[PET-MAD (a learned potential)] Si hopping along O-Si⁴⁺-O at a Si(001)/SiO2 interface, model A (around 4: Si-O-Si 126° and 162°): final-state energy relative to the initial state of the hop = 0.0513 eV, E_mig = 1.62 eV
[PET-MAD (a learned potential)] N hopping along Si⁰-Si³⁺-S(for O) at a rough Si(001)/SiO2 interface (entry 19: Si-Si 2.35 Å, Si-O-Si 140°): defect formation energy E_form, taking the atom in crystalline silicon as the reference = -1.86 eV, E_mig = 3.17 eV